Calculated properties

Crystal & Space group & Method & Result \\
\hline
In2GaF5 & #107 & r2SCAN+rVV10 & layer step in vacuum level 2.60 eV; layer thickness between outermost nuclei 3.81 Å; layer strain when freed -4.7 %; layer spacing in the crystal 4.42 Å; shortest contact between layers 3.00 Å \\
PtVS4 & #1 & r2SCAN+rVV10 & layer step in vacuum level 0.04 eV; layer thickness between outermost nuclei 2.94 Å; layer spacing in the crystal 5.78 Å; shortest contact between layers 3.49 Å \\
Ta3TeI3Br4 & #156 & r2SCAN+rVV10 & layer step in vacuum level 0.29 eV; layer thickness between outermost nuclei 3.82 Å; layer strain when freed 0.0 %; layer spacing in the crystal 6.80 Å; shortest contact between layers 3.69 Å \\
CoCrSe2 & #25 & r2SCAN+rVV10 & layer step in vacuum level 0.06 eV; layer net moment 1 μB per formula unit; layer thickness between outermost nuclei 2.89 Å; layer spacing in the crystal 5.52 Å; shortest contact between layers 3.80 Å \\
Ti2IBrCl2 & #31 & r2SCAN+U+rVV10 & layer step in vacuum level 0.07 eV; layer thickness between outermost nuclei 3.41 Å; layer strain when freed 0.0 %; layer spacing in the crystal 6.51 Å; shortest contact between layers 3.84 Å \\
Bi2SeSI2 & #6 & r2SCAN+rVV10 & layer step in vacuum level 0.14 eV; layer thickness between outermost nuclei 4.03 Å; layer spacing in the crystal 6.78 Å; shortest contact between layers 3.85 Å \\
Sn2TeSe & R3m & r2SCAN+rVV10 & layer step in vacuum level 1.19 eV; layer thickness between outermost nuclei 6.40 Å; layer strain when freed -4.4 %; layer spacing in the crystal 8.17 Å; shortest contact between layers 3.65 Å \\